## TiN [Fm-3m], B on N's site at the coherent twin boundary through the cations on (111)
r²SCAN results
remark: not checked against measurements; the reference site may not be converged
segregation energy at the site closest to the fault plane (negative = bound): -0.011 eV
ΔE_seg (most favorable site near the fault, negative = segregation favored): -0.030 eV
Δγ per 1% of sites (dilute random solution estimate): 1.9 mJ/m²

## Nb [Im-3m], Cu on Nb's site at the top of the slip by 1/2[1-11] on (110)
RPBE on r²SCAN geometries results
remark: not checked against measurements
segregation energy at the site closest to the fault plane (negative = bound): -0.011 eV

## cubic nickel monoaluminide [Pm-3m], Ru substituting for Ni at the (110) antiphase boundary, with a shift of 1/2[1-11], after sliding sideways from the ideal structure
PBEsol on r²SCAN geometries results
remark: not checked against measurements
segregation energy at the site closest to the fault plane (negative = bound): 0.162 eV
ΔE_seg (most favorable site near the fault, negative = segregation favored): -0.047 eV

## Sn occupying a single Si vacancy 0.6 Å below the δ-Ni2Si(100) surface with Ni termination, axes b < a < c, Sn relaxes off the site
r²SCAN+rVV10 on rescaled rev-vdW-DF2 geometries results
remark: the same calculation in rev-vdW-DF2 missed its lab check on pure metals
energy of segregation from the corresponding site 3.5 Å deep to this site (negative if favorable): -1.43 eV

## hexagonal elemental ruthenium [P63/mmc], N_i at the I1 fault lying in the (0001) plane
r²SCAN results
remark: not checked against measurements
minimum segregation energy over the fault sites (E_seg < 0 when bound): -0.937 eV

## hexagonal aluminium nitride [P63mc], In substituting for Al at the I1 intrinsic stacking fault on (0001), charge 0
HSE06 on r²SCAN geometries results
remark: not checked against measurements
segregation energy at the site closest to the fault plane (negative = bound): -0.085 eV
ΔE_seg (most favorable site near the fault, negative = segregation favored): -0.103 eV

## cubic molybdenum [Im-3m], substitutional Ag solute on the Mo site at a coherent (112) twin boundary
PBEsol on r²SCAN geometries results
remark: not checked against measurements
segregation energy at the site closest to the fault plane (negative = bound): -0.295 eV
ΔE_seg (most favorable site near the fault, negative = segregation favored): -0.387 eV

## cubic ruthenium monoaluminide [Pm-3m], Ni substituting for Ru at the (110) antiphase boundary, with a shift of 1/2[1-11], after sliding sideways from the ideal structure
PBEsol on r²SCAN geometries results
remark: not checked against measurements
segregation energy at the site closest to the fault plane (negative = bound): 0.437 eV
ΔE_seg (most favorable site near the fault, negative = segregation favored): -0.020 eV

## cubic elemental silicon [Fd-3m], Pd interstitial at the (111) CTB, charge 0
HSE06 on r²SCAN geometries (VASP) results
remark: not checked against measurements
minimum segregation energy over the fault sites (E_seg < 0 when bound): -0.059 eV

## cubic carborundum [F-43m], substitutional B solute on the Si site at a coherent (111) twin boundary, a rotation twin, charge -1
HSE06 on r²SCAN geometries results
remark: not checked against measurements
dopant segregation energy at the site closest to the fault plane, taken from the side of the polar fault with the lower dopant energy, negative values meaning segregation is favored: 0.018 eV
dopant segregation energy at the most favorable site near the fault, taken from the side of the polar fault with the lower dopant energy, negative values meaning segregation is favored: 0.000 eV

## cubic platinum [Fm-3m], substitutional Pb solute on the Pt site at a coherent (111) twin boundary
RPBE on r²SCAN geometries results
remark: not checked against measurements
segregation energy at the site closest to the fault plane (negative = bound): -0.113 eV

## cubic iridium [Fm-3m], substitutional In solute on the Ir site at a coherent (111) twin boundary
r²SCAN results
remark: not checked against measurements
segregation energy at the site closest to the fault plane (negative = bound): -0.136 eV

## hexagonal zinc monoxide [P63mc], Zn-site Sc at the (11-20) prism-plane stacking fault, with a shift of 1/2[1-101], charge +1
HSE06 on r²SCAN geometries results
remark: not checked against measurements
segregation energy at the site closest to the fault plane (negative = bound): 0.011 eV
ΔE_seg (most favorable site near the fault, negative = segregation favored): -0.049 eV

## InP [F-43m], Bi on P's site at the intrinsic stacking fault on (111), charge 0
PBEsol on rescaled r²SCAN geometries (VASP) results
remark: not checked against measurements
segregation energy at the site closest to the fault plane (negative = bound): -0.006 eV
ΔE_seg (most favorable site near the fault, negative = segregation favored): -0.007 eV

## hexagonal gallium mononitride [P63mc], As substituting for Ga at the I1 intrinsic stacking fault on (0001), charge 0
PBEsol on r²SCAN geometries results
remark: not checked against measurements
segregation energy at the site closest to the fault plane (negative = bound): -0.063 eV

## cubic aluminium arsenide [F-43m], interstitial He at the (110) antiphase boundary, after sliding sideways from the ideal structure, charge 0
r²SCAN results
remark: not checked against measurements
minimum segregation energy over the fault sites (E_seg < 0 when bound): -0.030 eV

## ZnTe [F-43m], Be on Zn's site at the intrinsic stacking fault on (111), charge 0
PBEsol on r²SCAN geometries results
remark: not checked against measurements
segregation energy at the site closest to the fault plane (negative = bound): 0.011 eV
ΔE_seg (most favorable site near the fault, negative = segregation favored): -0.002 eV

## Cu [Fm-3m], Cd on Cu's site at the coherent twin boundary on (111)
r²SCAN results
remark: not checked against measurements
segregation energy at the site closest to the fault plane (negative = bound): -0.028 eV

## InN [P63mc], C on In's site at the inversion domain boundary of the type IDB* on (10-10), charge +1
HSE06 on r²SCAN geometries results
remark: not checked against measurements
segregation energy at the site closest to the fault plane (negative = bound): -0.139 eV

## hexagonal titanium [P63/mmc], V substituting for Ti at the unstable stacking fault for 1/3[-12-10] slip on (10-10)
r²SCAN results
remark: not checked against measurements; an electronic state is unsure; this method probably overstates the magnetism
segregation energy at the site closest to the fault plane (negative = bound): -0.317 eV

## cubic gallium monophosphide [F-43m], scandium replacing gallium at the intrinsic stacking fault on the (111) plane, charge 0
PBEsol on rescaled r²SCAN geometries (VASP) results
remark: not checked against measurements
segregation energy at the site closest to the fault plane (negative = bound): -0.106 eV

## hexagonal zirconium [P63/mmc], As replacing Zr at the I2 fault, (0001) plane,
RPBE on r²SCAN geometries results
remark: not checked against measurements
segregation energy at the site closest to the fault plane (negative = bound): -0.424 eV

## cubic gallium monoarsenide [F-43m], magnesium replacing gallium at the intrinsic stacking fault on the (111) plane, charge -1
r²SCAN (VASP) results
remark: not checked against measurements; uncertain by about 0.005 eV from the potential step across the fault
dopant segregation energy at the site closest to the fault plane, taken from the side of the polar fault with the lower dopant energy, negative values meaning segregation is favored: -0.042 eV

## cubic germanium [Fd-3m], substitutional Al solute on the Ge site at a coherent (111) twin boundary, charge 0, with its carrier, as in a heavily doped crystal
r²SCAN (VASP) results
remark: not checked against measurements
segregation energy at the site closest to the fault plane (negative = bound): -0.009 eV